Computed values

We ran HSE06 (partly with r²SCAN force constants) + T-matrix and Boltzmann transport on the Ga_C defect in 4H-carborundum (space group P6₃mc) (4H polytype, hexagonal (h) C site, charge +1, 2 unpaired electrons, no free-carrier scattering, averaged over directions) (remark: the same calculation in r2SCAN missed its lab check on dopants that give free carriers; the defect's scattering is probably a little low; leaves out scattering by the defect's spin or reorientation; from a small supercell, whose images affect the defect strongly) and found that its defect concentration n_d that lowers κ_L by 10% at 300 K is 1.1e+18 cm^-3 and its defect concentration n_d that lowers κ_L by 50% at 300 K is 2.6e+19 cm^-3.

We ran HSE06 (partly with r²SCAN force constants) + T-matrix and Boltzmann transport on Au on In's site in ZnInGaO4 (space group R3m) (ordered model, charge +2, no free-carrier scattering, averaged over directions) (remark: the same calculation in r2SCAN missed its lab check on dopants that give free carriers; the defect's scattering is probably a little low; the change in the bonds probably reaches beyond the atoms calculated; the real, disordered material conducts heat much less well) and found that its defect concentration n_d that lowers κ_L by 10% at 300 K is 5e+19 cm^-3 and its defect concentration n_d that lowers κ_L by 50% at 300 K is 9.4e+20 cm^-3.

We ran HSE06 (partly with r²SCAN force constants) + T-matrix and Boltzmann transport on the H_C defect in diamond (carbon) (charge +1, H relaxed off the site, no free-carrier scattering) (remark: the same calculation in r2SCAN missed its lab check on dopants that give free carriers; from a small supercell, whose images affect the defect strongly) and found that its defect concentration n_d that lowers κ_L by 10% at 300 K is 1.8e+18 cm^-3 and its defect concentration n_d that lowers κ_L by 50% at 300 K is 2.4e+19 cm^-3.

We ran PBEsol (partly with r²SCAN force constants) + T-matrix and Boltzmann transport on Zn on B's site in BN (space group F-43m) (charge -1, no free-carrier scattering) (remark: the same calculation in r2SCAN missed its lab check on dopants that give free carriers; the defect's scattering is probably a little low) and found that its defect concentration n_d that lowers κ_L by 10% at 300 K is 3.2e+18 cm^-3 and its defect concentration n_d that lowers κ_L by 50% at 300 K is 6.2e+19 cm^-3.